Simulation summary

| formula | case | functional | remark | result |
|---|---|---|---|---|
| cleavage of SiH$_3$Cl* into SiH$_2$Cl* + H* on a NbSi$_2$(10$\bar{1}$2) slab terminated by Si and pre-covered by 7.8 CH$_3$O per nm² | 1.53 nm² of surface per periodic cell | RPBE//rev-vdW-DF2 | the surface itself rearranges; an adsorbed state may be short-lived; it may split as it lands; the layer rearranges into a higher form than its reference, and a lower one may exist; the barrier may be far too high, as the top wasn't joined to the reactant; no saddle, as the path falls straight to the products; the reactant is unbound in this method, so this means little | maximum energy along the proposed reaction path, relative to the adsorbed reactant 1.82 eV |
| dissociation of adsorbed O$_3$ into adsorbed O$_2$ and O on PF$_3$-precovered Ir(111) (2.9 PF$_3$ per nm²) | 1.03 nm² of surface per periodic cell | optB88-vdW//rev-vdW-DF2 | the same calculation in rev-vdW-DF2 missed its lab check on clean surfaces' barriers; a stray imaginary mode, so a lower structure may lie near; an adsorbed state may be short-lived; it may split as it lands; no saddle, as the path falls straight to the products; the top lies below the separated reactants or products | maximum energy along the proposed reaction path, relative to the adsorbed reactant -0.02 eV |
| MoO$_2$Br$_2$* dissociation to MoOBr$_2$* + O* on Al/Mo(110) with 14.3 Al atoms/nm² | 1.12 nm² of surface per periodic cell | r2SCAN+rVV10//rev-vdW-DF2 | the same calculation in rev-vdW-DF2 missed its lab check on clean surfaces' barriers; an adsorbed state may be short-lived; it may split as it lands; the barrier may be far too high, as the top wasn't joined to the reactant; no saddle, as the path falls straight to the products | maximum energy along the proposed reaction path, relative to the adsorbed reactant 0.87 eV |
| dissociation of adsorbed CoH(PF$_3$)$_4$ into adsorbed CoH(PF$_3$)$_3$ and PF$_3$ on Si-terminated CoSi$_2$(111) with 6.1 preadsorbed Co atoms per nm² | 1.49 nm² of surface per periodic cell | optB88-vdW//rev-vdW-DF2 | the same calculation in rev-vdW-DF2 missed its lab check on clean surfaces' barriers; an adsorbed state may be short-lived; the program warned about an electronic state; no saddle, as the path falls straight to the products; further bonds break past the saddle | maximum energy along the proposed reaction path, relative to the adsorbed reactant 0.10 eV |
| the reaction HCO* → CH* + O* on Si-terminated ZrSi2(021) (axes c < a < b) | - | r2SCAN+rVV10//rev-vdW-DF2 | the same calculation in rev-vdW-DF2 missed its lab check; no saddle was found on the path | maximum energy along the proposed reaction path, relative to the adsorbed reactant 0.63 eV |
| the reaction Co(CO)3(NO)* → Co(CO)3* + NO* on Al/Co-terminated CoAl(110) precovered with 2.2 CH3CH(CH2)CH3 per nm² | 0.91 nm² cell | r2SCAN+rVV10//rev-vdW-DF2 | the same calculation in rev-vdW-DF2 missed its lab check on clean surfaces' barriers; an adsorbed state may be short-lived; it may split as it lands; the layer rearranges into a higher form than its reference, and a lower one may exist; the barrier may be far too high, as the top wasn't joined to the reactant; no saddle, as the path falls straight to the products; the slab's lower magnetic state isn't used | maximum energy along the proposed reaction path, relative to the adsorbed reactant 0.47 eV |
| SiH$_3$CH$_3$* dissociation to SiH$_2$CH$_3$* + H* on the Ni/Si termination of NiSi(111), EtCp-precovered at 1.9 nm⁻² | 1.54 nm² of surface per periodic cell | r2SCAN+rVV10//rev-vdW-DF2 | the same calculation in rev-vdW-DF2 missed its lab check on clean surfaces' barriers; no saddle was found on the path | maximum energy along the proposed reaction path, relative to the adsorbed reactant 0.01 eV; maximum energy along the proposed path relative to the separately adsorbed products 1.32 eV |
| the reaction Al(CH3CH(CH2)CH3)(Cp)* → Al(CH3CH(CH2)CH3)* + (Cp)* on Al-terminated NiAl(100) | - | r2SCAN+rVV10//rev-vdW-DF2 | the same calculation in rev-vdW-DF2 missed its lab check; an adsorbate's ring lies on the surface, and has nearly left its metal; no saddle, as the path falls straight to the products | maximum energy along the proposed reaction path, relative to the adsorbed reactant 0.07 eV |